Calculated properties

PBEsol gives the band of the antisymmetric Si-O stretch of O bonded to two Si (the higher in wavenumber of 2 such; one mode per cell) at the reacting site after the step O-H* + O-Si(nPr)Cl2* → (O)2Si(nPr)Cl* + HCl (earlier: Si(nPr)Cl3 binds at O-H and loses Cl as HCl) on amorphous SiO<sub>2</sub> surface with 4.1 OH groups per nm² (1.5 nm² cell) (remark: such values missed their lab check in r2SCAN+rVV10; one small patch, and a learned potential made the glass; the product may have lower forms) an ω<sub>harm</sub> of 1024 1/cm.